Al2 O3 (space group Pm)
functional: MS-PBEl
theoretical largest energy gap near the Fermi level: 5.081 eV
theoretical ε(lowest unoccupied) − ε(highest occupied): 5.081 eV
measured: Al2 O3 (phase not stated): band gap = 9.0 eV (bulk)

Mg2 O6 W1 Zn1 (space group R3), calcium incorporated on the magnesium sublattice (site 2 of 2), site fraction 1/8
functional: r2SCAN+rVV10
theoretical largest energy gap near the Fermi level: 3.326 eV
theoretical ε(lowest unoccupied) − ε(highest occupied): 3.326 eV

Al1 Cs1 F6 Hg1 (space group P312)
functional: DFT-HSE06
theoretical largest energy gap near the Fermi level: 5.293 eV
theoretical ε(lowest unoccupied) − ε(highest occupied): 5.293 eV

K2Li2SeTe (space group P4mm), neutral Se-on-Te antisite, 48-atom cell
functional: DD-r2SCANH
theoretical largest energy gap near the Fermi level: 4.250 eV
theoretical ε(lowest unoccupied) − ε(highest occupied): 4.250 eV